When SnO2 (tin dioxide) in P4_2/mnm (rutile-type structure, uniaxial tension along [100], other stresses relaxed) is calculated with r²SCAN (remark: past the first instability in r2SCAN), the lowest phonon frequency at 25% tensile strain (small-supercell wavevectors, translational modes excluded, negative if imaginary) is -1.83 THz.
We ran r²SCAN on RuSi in Pm-3m (under a constant hydrostatic pressure of 8 GPa, in tension along [100], other stresses relaxed, stress and strain counted from the hydrostatic state) and found that its lowest phonon frequency at 7.5% tensile strain (small-supercell wavevectors, translational modes excluded, negative if imaginary) is 2.09 THz and its lowest phonon frequency at 8.8% tensile strain (small-supercell wavevectors, translational modes excluded, negative if imaginary) is 0.76 THz.
When InAs in F-43m (in shear on (110) along [001], other stresses relaxed) is calculated with r²SCAN, the minimum phonon frequency over q-points commensurate with a small supercell at a shear strain of 26.2% (excluding acoustic modes at Γ, imaginary given as negative) is -0.17 THz.
We ran r²SCAN on W (tungsten) in Pm-3n (A15 phase, pure shear stress on the (001) plane in the [010] direction) and found that its minimum phonon frequency over q-points commensurate with a small supercell at a shear strain of 24.5% (excluding acoustic modes at Γ, imaginary given as negative) is 0.47 THz.
We ran r²SCAN on IrSi (iridium monosilicide) in Pnma (structure type MnP, b < a < c, shear plane (101), shear direction [010], all other σij = 0) and found that its frequency of the softest zone-centre optical mode under 10.5% shear strain (negative values denote imaginary modes) is 2.34 THz and its frequency of the softest zone-centre optical mode under 14% shear strain (negative values denote imaginary modes) is 2.41 THz.
We ran r²SCAN on Al3Sc (scandium trialuminide) in Pm-3m (L1_2 structure, at 4 GPa hydrostatic pressure, uniaxial tension along [100], other stresses relaxed, stress and strain measured from the pressurized state) and found that its lowest phonon frequency at 10% tensile strain (small-supercell wavevectors, translational modes excluded, negative if imaginary) is 3.50 THz and its lowest phonon frequency at 12.5% tensile strain (small-supercell wavevectors, translational modes excluded, negative if imaginary) is 2.35 THz.
We ran r²SCAN on CdTe in F-43m (in uniaxial strain normal to (110), lateral lattice held) and found that its lowest phonon frequency at 12% tensile strain (small-supercell wavevectors, translational modes excluded, negative if imaginary) is 0.99 THz and its lowest phonon frequency at 15% tensile strain (small-supercell wavevectors, translational modes excluded, negative if imaginary) is 0.58 THz.
When Ru (ruthenium) in Fm-3m (relaxed shear on the (111) plane in the [11-2] direction at a fixed hydrostatic pressure of −2 GPa, stress and strain measured from equilibrium at that pressure) is calculated with r²SCAN (remark: past the first instability in r2SCAN), the minimum phonon frequency over q-points commensurate with a small supercell at a shear strain of 10.5% (excluding acoustic modes at Γ, imaginary given as negative) is -1.33 THz, the minimum phonon frequency over q-points commensurate with a small supercell at a shear strain of 14% (excluding acoustic modes at Γ, imaginary given as negative) is -3.06 THz and the minimum phonon frequency over q-points commensurate with a small supercell at a shear strain of 21% (excluding acoustic modes at Γ, imaginary given as negative) is -5.22 THz.